First-principles data

Q: What does DFT (r2SCAN) give for the (110) surface of CaZnP (C2/m) (11.2 Å film)?
A: The calculated band gap is 0.00 eV.

Task: estimate the HISS result for hexagonal InSnSb (P63mc).
Answer: calculated band gap 0.00 eV

Q: What does HSE03 give for trigonal ZnRe2O8 (P-3m1)?
A: The calculated band gap is 5.05 eV.

Q: What does rVV10 give for a sheet of WMo3Se4Te4 (Cm) (2 layers)?
A: The calculated band gap is 0.67 eV.

Task: estimate the DFT (r2SCAN) result for the (100) surface of Ti2NbCN2 (I4mm) (6.1 Å film).
Answer: calculated band gap 0.00 eV

Task: estimate the HSE06+D3(BJ) result for monoclinic Mo2WZrS6Te2 (Cm).
Answer: calculated band gap 0.00 eV

Task: estimate the r2SCAN+SOC result for the (10-11) surface of Ag3Te (P63/mmc) (10.6 Å film).
Answer: calculated band gap 0.00 eV

Task: estimate the hybrid DFT (HSE06) result for the (100) surface of Ca2CuFeO3S (P4/nmm) (9.4 Å film) (remark: doubtful).
Answer: calculated band gap 1.18 eV

Task: estimate the hybrid DFT (HSE06) result for the (100) surface of eta-UO3 (thickness t = 5.2 Å).
Answer: calculated band gap 4.05 eV
Measurements on bulk UO3 (phase not stated) find a band gap of 2.3 eV.

Q: What does HSE03 give for the (0001) surface of CaMg3Cu3 (P63/m) (4.2 Å film)?
A: The calculated band gap is 0.00 eV.

Q: What does DFT (r2SCAN) give for the (100) surface of tetragonal WPd3 (I4/mmm) (thickness t = 7.7 Å)?
A: The calculated band gap is 0.00 eV.

Task: estimate the DFT (LDA) result for tetragonal Mo3Cr (P4/mmm).
Answer: calculated band gap 0.00 eV

Q: What does hybrid DFT (HSE06) give for FeRu3Al12 (Amm2)?
A: The calculated band gap is 0.46 eV.

Q: What does HISS give for tetragonal ordered LaSe0.8S0.2 (I4/mmm)?
A: The calculated band gap is 0.00 eV.

Task: estimate the DFT-PBEsol result for the (10-11) surface of trigonal RaAs2O6 (P-31m) (thickness t = 10.4 Å) (remark: doubtful: the cell isn't fully relaxed).
Answer: calculated band gap 2.90 eV

Q: What does DFT (r2SCAN) give for tetragonal CuGa2PS2 (I-4m2)?
A: The calculated band gap is 0.78 eV.

Task: estimate the DFT (r2SCAN) result for the (010) surface of orthorhombic Pd3CuGa2 (Ibam) (thickness t = 6.6 Å).
Answer: calculated band gap 0.00 eV

Q: What does DFT (r2SCAN) give for the (110) surface of orthorhombic MgLa2O4 (Cmce) (thickness t = 12.5 Å)?
A: The calculated band gap is 3.68 eV.

Q: What does hybrid DFT (HSE06) give for a thin (010)-oriented layer of Ag5Sn (slab thickness ca. 9 Å, Miller indices {110} referred to the underlying cubic lattice)?
A: The calculated band gap is 0.00 eV.

Q: What does evGW@r2SCAN give for orthorhombic TeSeO4 (Pmc21)?
A: The calculated band gap is 5.54 eV.

Q: What does HSE12 give for the (10-10) surface of hexagonal CmCl3 (P63/m) (thickness t = 19.1 Å)?
A: The calculated band gap is 5.78 eV.

Q: What does hybrid DFT (HSE06) give for the (010) surface of monoclinic ordered Cd0.6Hg0.4Se0.4Te0.6 (Cm) (thickness t = 6.7 Å)?
A: The calculated band gap is 1.82 eV.

Q: What does hybrid DFT (HSE06) give for the (10-10) surface of trigonal MgY2S3 (P-3m1) (thickness t = 9.8 Å)?
A: The calculated band gap is 0.00 eV.

Q: What does hybrid DFT (HSE06) give for the (11-20) surface of rhombohedral BaPdNiGa (R3m) (thickness t = 4.3 Å)?
A: The calculated band gap is 0.00 eV.